Simulation summary

Within ωB97M-V/C-PCM//B3LYP-D4, aq. ClO⁻ oxidation of GeH2(SiH3)-SiH3 (Ge-Si bond, cluster model for SiGe) (etchant conc. 1 M, single-step oxidation, 3 added explicit H₂O) (remark: this method missed its lab check; ωB97M-V's barriers for Ge and SiGe are far above those from measured etch rates) is found to have an effective activation Gibbs energy at 25 °C (maximum rise above the lowest preceding minimum, reactants included) of 55.5 kJ/mol and a log10(k_Eyring/s⁻¹) per bond at 25 °C with 1 mol/L etchant of 3.1.

Within ωB97M-V/SMD//B3LYP-D4, the aqueous cleavage of the Si-F bond of Si(OH)3-F by water (helped by NH3) (3 further explicit waters, etchant at 1 mol/L, an alternative to the lowest path found, associative path) (remark: this method missed its lab check) is found to have an effective activation Gibbs energy at 25 °C (maximum rise above the lowest preceding minimum, reactants included) of 37.3 kJ/mol.

the cleavage of the Ga–O bond by aqueous F⁻ in the Ga(OH)F(H2O)-OGa(OH)2(H2O) cluster model of Ga2O3 (1 M etchant, 3 more waters treated explicitly, bond from the metal to the incoming group forms first) was studied in PBE0-D3(BJ)/SMD//B3LYP-D4 (remark: this method missed its lab check; the metal has fewer neighbors than in many solids, so may react far more easily than its film; the metal may hold too few waters; ωB97M-V's barriers on metals are below measured ones; forms with a further bridge, which can be much lower, were left out), where its effective activation Gibbs energy at 25 °C (maximum rise above the lowest preceding minimum, reactants included) equals 19.8 kJ/mol and its log10(k_Eyring/s⁻¹) per bond at 25 °C with 1 mol/L etchant equals 9.3.

the H3PO4-aided breaking of the Si-F bond of Si(OH)3-F by H2O under aqueous conditions (1 M etchant, 3 more waters treated explicitly, associative channel) was studied in LC-ωPBE-D3(BJ)/SMD//B3LYP-D4 (remark: this method missed its lab check), where its effective activation Gibbs energy at 25 °C (maximum rise above the lowest preceding minimum, reactants included) equals 74.0 kJ/mol and its log10(k_Eyring/s⁻¹) per bond at 25 °C with 1 mol/L etchant equals -0.2.

Si–O bond cleavage in SiH3–OSiH3 (hydrogen silsesquioxane cluster model) by F⁻ in aqueous solution (1 M etchant, 3 more waters treated explicitly, associative channel) was studied in DLPNO-CCSD(T)/CBS//B3LYP-D4 plus ωB97M-V/SMD solvation (remark: this method missed its lab check; rough, as its top isn't a saddle), where its effective activation Gibbs energy at 25 °C (maximum rise above the lowest preceding minimum, reactants included) equals 69.0 kJ/mol and its log10(k_Eyring/s⁻¹) per bond at 25 °C with 1 mol/L etchant equals 0.7.

the HF-promoted aqueous-phase hydrolysis of the Si-O linkage in the Si(OSiH3)2(OH)-OSiH3 cluster representing SiO2 (1 M etchant, 3 more waters treated explicitly, associative channel) was studied in ωB97M-V/C-PCM//B3LYP-D4 (remark: this method missed its lab check), where its effective activation Gibbs energy at 25 °C (maximum rise above the lowest preceding minimum, reactants included) equals 96.0 kJ/mol and its log10(k_Eyring/s⁻¹) per bond at 25 °C with 1 mol/L etchant equals -4.0.

Within LC-ωPBE-D3(BJ)/SMD//B3LYP-D4, aqueous-phase scission of the silicon–oxygen bond in Si(OSiH3)F2-OSiH3 (a molecular model for SiO2) by HF (no further explicit waters, etchant at 1 mol/L, an alternative to the lowest path found, associative path) (remark: this method missed its lab check) is found to have an effective activation Gibbs energy at 25 °C (maximum rise above the lowest preceding minimum, reactants included) of 109.9 kJ/mol.

Si-N bond scission by aqueous HF in Si(OH)3-N(SiH3)2 (a model cluster for Si3N4) (1 M etchant, 3 more waters treated explicitly, associative channel) was studied in LC-ωPBE-D3(BJ)/SMD//B3LYP-D4 (remark: this method missed its lab check; ωB97M-V's Si-N barriers are far below those from measured etch rates), where its effective activation Gibbs energy at 25 °C (maximum rise above the lowest preceding minimum, reactants included) equals 62.5 kJ/mol and its log10(k_Eyring/s⁻¹) per bond at 25 °C with 1 mol/L etchant equals 1.9.

Within ωB97M-V/SMD//B3LYP-D4, HF2⁻ attack on a SiF3-SnH3 cluster representing SiGeSn with Si–Sn bond rupture in aqueous medium (1 M etchant, 3 more waters treated explicitly, associative channel, distinct from the lowest-lying path found) (remark: this method missed its lab check; rough, as a constrained structure stands in for a saddle) is found to have an effective activation Gibbs energy at 25 °C (maximum rise above the lowest preceding minimum, reactants included) of 24.8 kJ/mol.

Within r2SCAN-D4/SMD//B3LYP-D4, aq. HO2⁻ oxidation of Ga(OH)2(H2O)-AsH2 (Ga-As bond, cluster model for GaAs) (stepwise oxidation mechanism, 3 additional explicit waters, etchant concentration 1 mol/L) (remark: this method missed its lab check; leaves out a competing branch in which the oxidant splits; B3LYP-D4 and ωB97M-V disagree, so the saddle may be misplaced; the metal has fewer neighbors than in many solids, so may react far more easily than its film; the metal may hold too few waters; ωB97M-V's barriers on metals are below measured ones) is found to have an effective activation Gibbs energy at 25 °C (maximum rise above the lowest preceding minimum, reactants included) of 51.0 kJ/mol and a log10(k_Eyring/s⁻¹) per bond at 25 °C with 1 mol/L etchant of 3.9.

HF-induced Si–Si bond scission in the silicon model cluster SiH2(OH)–SiH3 in the aqueous phase (1 M etchant, 3 more waters treated explicitly, associative channel, distinct from the lowest-lying path found) was studied in ωB97M-V/SMD//B3LYP-D4 (remark: this method missed its lab check), where its effective activation Gibbs energy at 25 °C (maximum rise above the lowest preceding minimum, reactants included) equals 83.3 kJ/mol.

the aqueous cleavage of the Zn-O bond of Zn(OH)(H2O)2-OZn(OH)(H2O)2 (a cluster model of an oxide of In, Ga, Zn or Sn, such as IGZO or ITO) by acid hydrolysis with H3O⁺ (hydrolysis reaction, 3 additional explicit waters, etchant concentration 1 mol/L) was studied in ωB97M-V/SMD//B3LYP-D4 (remark: this method missed its lab check; a structure keeps a stray imaginary mode; the metal has fewer neighbors than in many solids, so may react far more easily than its film; the metal may hold too few waters; ωB97M-V's barriers on metals are below measured ones; forms with a further bridge, which can be much lower, were left out), where its effective activation Gibbs energy at 25 °C (maximum rise above the lowest preceding minimum, reactants included) equals 28.6 kJ/mol and its log10(k_Eyring/s⁻¹) per bond at 25 °C with 1 mol/L etchant equals 7.8.

Within ωB97M-V/SMD//B3LYP-D4, Si-N bond scission by aqueous H3PO4 in Si(NH2)F2-NH2 (a model cluster for Si3N4) (1 M etchant, 3 more waters treated explicitly, associative channel, distinct from the lowest-lying path found) (remark: this method missed its lab check; ωB97M-V's Si-N barriers are far below those from measured etch rates) is found to have an effective activation Gibbs energy at 25 °C (maximum rise above the lowest preceding minimum, reactants included) of 54.6 kJ/mol.

Within PBE0-D3(BJ)/SMD//B3LYP-D4, aqueous-phase Ge–H scission of Ge(OH)3-H by the OH⁻ ion (1 M etchant, 3 more waters treated explicitly, associative channel) (remark: this method missed its lab check; ωB97M-V's barriers for Ge and SiGe are far above those from measured etch rates) is found to have an effective activation Gibbs energy at 25 °C (maximum rise above the lowest preceding minimum, reactants included) of 86.8 kJ/mol and a log10(k_Eyring/s⁻¹) per bond at 25 °C with 1 mol/L etchant of -2.4.

the aqueous cleavage of the Ge-H bond of Ge(GeH3)2(OH)-H (a cluster model of germanium) by OH⁻ (3 further explicit waters, etchant at 1 mol/L, an alternative to the lowest path found, associative path) was studied in ωB97M-V/C-PCM//B3LYP-D4 (remark: this method missed its lab check; ωB97M-V's barriers for Ge and SiGe are far above those from measured etch rates), where its effective activation Gibbs energy at 25 °C (maximum rise above the lowest preceding minimum, reactants included) equals 100.3 kJ/mol.

Within LC-ωPBE-D3(BJ)/SMD//B3LYP-D4, the aqueous Si(NHSiH3)(OSiH3)(OH)-NHSiH3 + H3PO4 reaction (Si–N cleavage, silicon oxynitride cluster model) (1 M etchant, 3 more waters treated explicitly, associative channel, distinct from the lowest-lying path found) (remark: this method missed its lab check; ωB97M-V's Si-N barriers are far below those from measured etch rates) is found to have an effective activation Gibbs energy at 25 °C (maximum rise above the lowest preceding minimum, reactants included) of 47.1 kJ/mol.

Within ωB97M-V/C-PCM//B3LYP-D4, HF2⁻ attack on a Sc(OH)F(H2O)-OSc(OH)2(H2O) cluster representing Sc2O3 with Sc–O bond rupture in aqueous medium (1 M etchant, 3 more waters treated explicitly, bond from the metal to the incoming group forms first) (remark: this method missed its lab check; the metal has fewer neighbors than in many solids, so may react far more easily than its film; the metal may hold too few waters; ωB97M-V's barriers on metals are below measured ones; forms with a further bridge, which can be much lower, were left out) is found to have an effective activation Gibbs energy at 25 °C (maximum rise above the lowest preceding minimum, reactants included) of 63.1 kJ/mol and a log10(k_Eyring/s⁻¹) per bond at 25 °C with 1 mol/L etchant of 1.7.

the reaction of H3PO4(aq) with the silicon nitride model cage Si4(NH)6 that breaks the Si–N bond of Si(NH2)-NH at one corner (remaining corners terminated with H) (3 additional explicit water molecules, 1 M etchant, direct pathway without adduct formation) was studied in r2SCAN-D4/SMD//B3LYP-D4 (remark: this method missed its lab check; ωB97M-V's Si-N barriers are far below those from measured etch rates), where its effective activation Gibbs energy at 25 °C (maximum rise above the lowest preceding minimum, reactants included) equals 21.8 kJ/mol and its log10(k_Eyring/s⁻¹) per bond at 25 °C with 1 mol/L etchant equals 9.0.

Within r2SCAN-D4/SMD//B3LYP-D4, the aqueous cleavage of the Si-O bond of Si(OH)F2-OSiH3 (a cluster model of SiO2) by HF2⁻ (1 further explicit water, etchant at 1 mol/L, associative path) (remark: this method missed its lab check; with so few waters the separated reactants lie too high, so the etchant seems too reactive) is found to have an effective activation Gibbs energy at 25 °C (maximum rise above the lowest preceding minimum, reactants included) of 34.8 kJ/mol and a log10(k_Eyring/s⁻¹) per bond at 25 °C with 1 mol/L etchant of 6.7.

Within ωB97M-V/C-PCM//B3LYP-D4, the aqueous cleavage of the Ti-N bond of TiF3-NH2 (a cluster model of the oxidised surface of a nitride of Ti) by HF with H3O⁺ (3 further explicit waters, etchant at 1 mol/L, its parts already together, a path on which the metal first binds the new group) (remark: this method missed its lab check; the metal has fewer neighbors than in many solids, so may react far more easily than its film; the metal may hold too few waters; ωB97M-V's barriers on metals are below measured ones) is found to have an effective activation Gibbs energy at 25 °C (maximum rise above the lowest preceding minimum, reactants included) of 73.0 kJ/mol and a log10 of the Eyring rate constant per bond (s⁻¹) at 25 °C and 1 M preassociated etchant of 0.0.

the aqueous cleavage of the Si-O bond of Si(OH)3-OPO(OH)2 (a cluster model of phosphosilicate glass) by water (helped by H3PO4) (1 M etchant, 3 more waters treated explicitly, associative channel) was studied in r2SCAN-D4/SMD//B3LYP-D4 (remark: this method missed its lab check), where its effective activation Gibbs energy at 25 °C (maximum rise above the lowest preceding minimum, reactants included) equals 51.4 kJ/mol and its log10(k_Eyring/s⁻¹) per bond at 25 °C with 1 mol/L etchant equals 3.8.

Within ωB97M-V/SMD//B3LYP-D4, aqueous-phase scission of the silicon–oxygen bond in Si(OSiH3)(OH)2-OSiH3 (a molecular model for SiO2) by HF (1 M etchant, 3 more waters treated explicitly, associative channel) (remark: this method missed its lab check) is found to have an effective activation Gibbs energy at 25 °C (maximum rise above the lowest preceding minimum, reactants included) of 55.1 kJ/mol, a log10(k_Eyring/s⁻¹) per bond at 25 °C with 1 mol/L etchant of 3.1 and a decimal logarithm of the second-order Eyring rate coefficient per bond in dm³ mol⁻¹ s⁻¹ at 25 °C and infinite dilution of 3.1.

the aqueous cleavage of the Zn-O bond of Zn(OH)(H2O)2-OIn(OH)2(H2O) (a cluster model of an oxide of In, Ga, Zn or Sn, such as IGZO or ITO) by F⁻ (1 M etchant, 3 more waters treated explicitly, bond from the metal to the incoming group forms first) was studied in PBE0-D3(BJ)/SMD//B3LYP-D4 (remark: this method missed its lab check; the metal has fewer neighbors than in many solids, so may react far more easily than its film; the metal may hold too few waters; ωB97M-V's barriers on metals are below measured ones; forms with a further bridge, which can be much lower, were left out), where its effective activation Gibbs energy at 25 °C (maximum rise above the lowest preceding minimum, reactants included) equals 34.3 kJ/mol and its log10(k_Eyring/s⁻¹) per bond at 25 °C with 1 mol/L etchant equals 6.8.

Within PBE0-D3(BJ)/SMD//B3LYP-D4, the aqueous oxidation of the Si-Si bond of SiH2(OH)-Si(SiH3)(GeH3)2 (a cluster model of SiGe) by HO2⁻ (stepwise oxidation mechanism, 3 additional explicit waters, etchant concentration 1 mol/L) (remark: this method missed its lab check) is found to have an effective activation Gibbs energy at 25 °C (maximum rise above the lowest preceding minimum, reactants included) of 36.2 kJ/mol and a log10(k_Eyring/s⁻¹) per bond at 25 °C with 1 mol/L etchant of 6.4.